Calculated properties

Crystal, Symmetry, Method, Remark, Result, experimental value
Co1 Ga1 Ge2, "Cmcm, #63", r²SCAN, -, lightness in the CIE L*a*b* color space 79; a* (CIELAB colour) 1; color parameter b* -1; chroma C* 1, -
Ta2OCl8, C2/m, r²SCAN+rVV10, -, first-neighbor distance r(Ta–O) 1.90 Å; first-neighbor distance r(Ta–Cl) 2.26 Å, -
La1 Ni1 P1 Rh1 Sn1, "P4/nmm, #129", r²SCAN, "metallic, and in good metals electrons carry most of the heat", "bulk modulus divided by modulus of rigidity 2.68; longitudinal elastic wave velocity (v_l) 4.87 km/s; v_t 2.43 km/s; average sound velocity 2.73 km/s; Θ_D 308 K; κ_ph,min 0.78 W/m·K", -
K2PtTeSe, Imm2, r²SCAN+rVV10, -, heat of formation -0.98 eV atom⁻¹, -
C1 Co2 Ni1 Zn1, "P4/mmm, #123", r²SCAN, -, n(C 2p) per atom summed over filled states 3.6; barycentre of the filled part of the C 2p band referenced to the Fermi energy -5.69 eV, -
Zn3Al5, P4/mmm, r²SCAN, -, DOS(E_F) 0.33 per eV per atom, -
As4 Co1 Fe1, "P2/m, #10", r²SCAN, -, "normalized volume derivative of the magnetic moment, (V/M)(dM/dV) 2.75; bulk modulus 131 GPa", -
Bi1 Br6 Li1 Mn1, "P-31c, #163", r²SCAN with spin–orbit coupling, -, MCA constant -0.020 MJ/m³; magnetic anisotropy energy (MAE) -0.032 meV per magnetic atom, -
ScHf2Zn6, P6/mmm, r²SCAN, -, volume per atom 16.6 Å3/atom, -
Mg2 Rh1 Si1, "P6_3/mmc, #194", r²SCAN, -, V_zz(Si) 6.92 ×10²¹ V/m²; quadrupole asymmetry parameter for silicon 0.00, -
As2 Ba1 Cs2 O6, "C2/m, #12", r²SCAN, -, calculated direct band gap 4.29 eV, -
InSe3, P1, r²SCAN+rVV10, -, C45 0.0 GPa; C46 -0.2 GPa; C56 0.9 GPa, -
Cu2 O24 P6 Sb1 V3, "P1, #1", r²SCAN+U, -, heat of formation -2.24 eV atom⁻¹, -
Al2 Au6 Ba1 Sn2, "P-1, #2", r²SCAN, -, plasma frequency 3.89 eV; square root of the mean-square Fermi velocity 6.46 ×10⁵ m/s; ρ_0λ product 23.0 ×10⁻¹⁶ Ω m²; lowest plasma frequency ω_p 3.48 eV; maximum plasma frequency 4.49 eV; ρ_0λ along the best axis 18.4 ×10⁻¹⁶ Ω m², -
Cs2 S1 Se2 Sn2, "C2/m, #12", r²SCAN+rVV10 shifted to the HSE06 gap, -, calculated absorption onset energy minus bandgap 0.22 eV; threshold energy for direct absorption of 10 per micrometer 1.89 eV; direct contribution to the absorption coefficient at 589 nm 18 per μm; ideal solar conversion efficiency of a 0.5 micron thick PV cell without phonon-assisted absorption 23.3 %, -
indium(III) hydroxide, "R-3, #148", r²SCAN shifted to the HSE06 gap, -, static refractive index n(0) 1.69; electronic contribution to the dielectric constant 2.84; refractive index n (λ = 589 nm) 1.71; Δn(λ → ∞) 0.001; double refraction for 589 nm light 0.001; Abbe number (ν_d) 50, "In(OH)3 (dzhalindite, Im-3): refractive index 1.725"